Computed values

We ran PBEsol on SrCaLi2P2 (P-3m1) (remark: without LO-TO splitting) and found that its maximum zone-center phonon frequency (no LO-TO splitting) is 442 cm⁻¹.

We ran PBEsol on hexagonal Zn4YCd (P6/mmm, no. 191) (on the lattice of MgYZn4) and found that its basal-plane resistivity due to electron-phonon scattering at 300 K is 27.45 uOhm cm, its phonon-limited resistivity along the c axis at 300 K is 25.73 uOhm cm, its λ is 0.786 and its electron mean free path λ (300 K) is 4.811 nm.

We ran B1WC on orthorhombic Al2GaBSb4 (Amm2, no. 38) and found that its calculated minimum vertical band gap is 0.499 eV.

When full-Heusler AlFe2Nb (Fm-3m, no. 225) (-2% biaxial strain in the (110) plane) is calculated with PBEsol (remark: doubtful: the gap is so narrow that the bands may be crossed or inverted), the calculated minimum vertical band gap is 0.067 eV.

We ran evGW0@r²SCAN on cubic InAuTi (F-43m, no. 216) and found that its calculated minimum vertical band gap is 1.429 eV.

When orthorhombic Cd3BeTe4 (Amm2, no. 38) is calculated with PET-OMat-S (machine-learned potential), the average lattice thermal conductivity at 300 K is 2.739 W/(m K) and the directionally averaged lattice thermal conductivity at 300 K without isotope scattering is 2.782 W/(m K).

When tetragonal In2GeTe (I-42d, no. 122) (-0.8% biaxial strain in the (001) plane) is calculated with BLYP, the calculated band gap is 0.0 eV.

We ran MS2 on tetragonal NiGe (P4/nmm, no. 129) (-1.5% biaxial strain in the (110) plane) and found that its DOS within ~0.2 eV of E_F is 0.293 states/eV per atom and its ⟨v_F⟩ is 5.981 10⁵ m/s.

We ran PBEsol on cubic NbHfF6 (Fm-3m, no. 225) and found that its formation energy from the elements is -2.9 eV per atom.

When rhombohedral BiSrBaBr (R-3m, no. 166) is calculated with PET-OMAD-S (machine-learned potential), the average volume per atom is 41 Å3/atom.

We ran LDA on PbTe3 (P4/mmm) (on the lattice of SnTe3) (remark: without LO-TO splitting) and found that its maximum zone-center phonon frequency (no LO-TO splitting) is 149 cm⁻¹.

When KNa2AuSe2 (Pnnm) is calculated with PBEsol, the formation energy from the elements is -0.8 eV per atom.